- wurtzite GaP in P63mc, +1.5% uniaxial strain along [1-100], other dimensions held: DFT-PBEsol ⟨dNN⟩ 2.361 Å, shortest center-to-vertex distance in the Ga coordination polyhedron 2.361 Å, longest center-to-vertex distance in the Ga coordination polyhedron 2.370 Å
- Re2N3F3 in C2, +1.5% uniaxial strain along [001], other dimensions held: DFT-PBEsol ⟨dNN⟩ 1.859 Å, shortest center-to-vertex distance in the F coordination polyhedron 1.985 Å, longest center-to-vertex distance in the F coordination polyhedron 2.074 Å
- Al4TeSeS2, 2D sheet: DFT (r2SCAN) ⟨dNN⟩ 2.378 Å, vertical height h between the lowest and highest atoms 5.156 Å, cell parameter a 3.753 Å, lattice parameter b 6.455 Å, average nearest-neighbor distance at the 4-coordinate Al site 2.474 Å
- PbZrO3 in Amm2, orthorhombic, (010) plane strained biaxially by +1.6%, remaining dimensions unchanged: DFT (r2SCAN) ⟨dNN⟩ 2.109 Å, shortest center-to-vertex distance in the Zr coordination polyhedron 2.024 Å, longest center-to-vertex distance in the Zr coordination polyhedron 2.248 Å
- PbSnSe2 in Pmm2, orthorhombic, same cell size and shape as PbSnS2: DFT-PBE ⟨dNN⟩ 2.964 Å, average nearest-neighbor distance at the 6-coordinate Se site 2.978 Å
- AgO in P21/c, +1.6% biaxial strain in the (001) plane, other dimensions held: DFT-PBE ⟨dNN⟩ 2.073 Å, shortest center-to-vertex distance in the Ag coordination polyhedron 2.053 Å, longest center-to-vertex distance in the Ag coordination polyhedron 2.132 Å
- Al2ScN3 in P3m1, trigonal, +4.5% strain along [1-100], no Poisson relaxation: DFT-PBEsol ⟨dNN⟩ 1.941 Å, shortest center-to-vertex distance in the N coordination polyhedron 1.901 Å, longest center-to-vertex distance in the N coordination polyhedron 2.169 Å
- Pd2SeTe, 2D sheet, same cell size and shape as Ni2SeTe: DFT-PBEsol ⟨dNN⟩ 2.559 Å, vertical height h between the lowest and highest atoms 3.856 Å, average nearest-neighbor distance at the 8-coordinate Pd site 2.559 Å
- Sn3S4Se2, 2D sheet, same cell size and shape as W3S4Se2: DFT-PBEsol ⟨dNN⟩ 2.474 Å, vertical height h between the lowest and highest atoms 6.503 Å, average nearest-neighbor distance at the 6-coordinate Sn site 2.725 Å
- Ga3AlO6 in Cm, monoclinic, +2% strain along [010], no Poisson relaxation: DFT-PBEsol ⟨dNN⟩ 1.864 Å, shortest center-to-vertex distance in the Al coordination polyhedron 1.876 Å, longest center-to-vertex distance in the Al coordination polyhedron 2.052 Å
- SnCdO2 in P4mm, tetragonal, same cell size and shape as SnZnO2: r2SCAN+D3(BJ) ⟨dNN⟩ 2.171 Å, average nearest-neighbor distance at the 4-coordinate Cd site 2.233 Å
- Cu2InScO4 in P2/m, monoclinic, same cell size and shape as Cu2InAlO4: DFT (r2SCAN) ⟨dNN⟩ 1.854 Å, average nearest-neighbor distance at the 6-coordinate Sc site 2.054 Å
- V2NbTa2C5 in Immm, orthorhombic, +2.4% strain along [010], no Poisson relaxation: DFT-PBE ⟨dNN⟩ 2.170 Å, shortest center-to-vertex distance in the V coordination polyhedron 2.149 Å, longest center-to-vertex distance in the V coordination polyhedron 2.245 Å
- KLi6BiO6 in R-3m, rhombohedral, +1.5% strain along [1-100], no Poisson relaxation: DFT-PBE ⟨dNN⟩ 2.067 Å, shortest center-to-vertex distance in the O coordination polyhedron 1.972 Å, longest center-to-vertex distance in the O coordination polyhedron 2.171 Å
- KNaGa2Te4 in I422, tetragonal, +2% strain along [110], no Poisson relaxation: DFT-PBEsol ⟨dNN⟩ 2.845 Å, shortest center-to-vertex distance in the Ga coordination polyhedron 2.651 Å, longest center-to-vertex distance in the Ga coordination polyhedron 2.658 Å
- RbF, sheet: DFT (r2SCAN) ⟨dNN⟩ 2.764 Å, vertical height h between the lowest and highest atoms 2.862 Å, cell parameter a 3.910 Å, average nearest-neighbor distance at the 5-coordinate Rb site 2.766 Å
- K2BiNbO6 in Fm-3m, on the lattice of K2TaNbO6: DFT-PBE ⟨dNN⟩ 2.146 Å, average nearest-neighbor distance at the 6-coordinate Bi site 2.070 Å
- GeSiO4 in Cc, monoclinic, same cell size and shape as SnSiO4: DFT (r2SCAN) ⟨dNN⟩ 1.635 Å, average nearest-neighbor distance at the 4-coordinate Ge site 1.738 Å
- Ti2VCN2 in P-3m1, trigonal, +1.6% strain along [0001], no Poisson relaxation: DFT-PBE (remark: doubtful) ⟨dNN⟩ 2.119 Å, shortest center-to-vertex distance in the Ti coordination polyhedron 2.141 Å, longest center-to-vertex distance in the Ti coordination polyhedron 2.145 Å
- CdZnSSe in R3m, rhombohedral, (0001) plane strained biaxially by +1%, remaining dimensions unchanged: DFT-PBEsol ⟨dNN⟩ 2.455 Å, shortest center-to-vertex distance in the Zn coordination polyhedron 2.431 Å, longest center-to-vertex distance in the Zn coordination polyhedron 2.440 Å
- FeZrPTe2, 2D sheet: DFT-PBEsol ⟨dNN⟩ 2.508 Å, vertical height h between the lowest and highest atoms 5.759 Å, cell parameter a 3.645 Å, average nearest-neighbor distance at the 6-coordinate Fe site 2.422 Å
- BaPdZnAs2 in C2/m, monoclinic, (001) plane strained biaxially by +2.4%, remaining dimensions unchanged: DFT-PBE ⟨dNN⟩ 2.754 Å, shortest center-to-vertex distance in the As coordination polyhedron 2.542 Å, longest center-to-vertex distance in the As coordination polyhedron 2.675 Å
- NbP in I41md, tetragonal, +3% strain along [001], no Poisson relaxation: DFT-PBE ⟨dNN⟩ 2.562 Å, shortest center-to-vertex distance in the Nb coordination polyhedron 2.562 Å, longest center-to-vertex distance in the Nb coordination polyhedron 2.572 Å
- MoRu11 in R32, +1% uniaxial strain along [1-100], other dimensions held: DFT-PBE ⟨dNN⟩ 2.656 Å, shortest center-to-vertex distance in the Ru coordination polyhedron 2.646 Å, longest center-to-vertex distance in the Ru coordination polyhedron 2.762 Å
- TlInH2O2 in Amm2, orthorhombic, same cell size and shape as KInH2O2: rev-vdW-DF2 ⟨dNN⟩ 1.450 Å, mean radius of the first coordination shell around the thallium site 2.512 Å
- YInGa2O6 in R3, rhombohedral, (10-10) plane strained biaxially by +3%, remaining dimensions unchanged: DFT-PBE ⟨dNN⟩ 2.082 Å, shortest center-to-vertex distance in the Ga coordination polyhedron 2.012 Å, longest center-to-vertex distance in the Ga coordination polyhedron 2.225 Å
- VS2 in P-3m1, trigonal, same cell size and shape as HfS2: PBE+D3(BJ) ⟨dNN⟩ 2.445 Å, average nearest-neighbor distance at the 6-coordinate V site 2.445 Å
- A15 V3Ga, [110]–[001] shear strain: +3.38%: DFT-PBEsol ⟨dNN⟩ 2.430 Å, shortest center-to-vertex distance in the V coordination polyhedron 2.361 Å, longest center-to-vertex distance in the V coordination polyhedron 2.992 Å
- CoPtAl2 in P4/mmm, tetragonal, (001) plane strained biaxially by +2%, remaining dimensions unchanged: DFT-PBE ⟨dNN⟩ 2.588 Å, shortest center-to-vertex distance in the Co coordination polyhedron 2.555 Å, longest center-to-vertex distance in the Co coordination polyhedron 2.555 Å
- CrO3 in Ama2, orthorhombic, +3% strain along [100], no Poisson relaxation: r2SCAN+D3(BJ) (remark: doubtful) ⟨dNN⟩ 1.629 Å, shortest center-to-vertex distance in the Cr coordination polyhedron 1.584 Å
- Zr2Se3Te in P3m1, trigonal, same cell size and shape as W2Se3Te: r2SCAN+D3(BJ) ⟨dNN⟩ 2.663 Å, average nearest-neighbor distance at the 6-coordinate Zr site 2.692 Å
- BaSn3O4, 2D sheet: DFT-PBEsol ⟨dNN⟩ 2.186 Å, vertical height h between the lowest and highest atoms 2.488 Å, cell parameter a 4.248 Å, lattice parameter b 7.173 Å, average nearest-neighbor distance at the 4-coordinate Ba site 2.496 Å